B8N7P (Fmm2) / rev-vdW-DF2 / volume 9.8 Å³/atom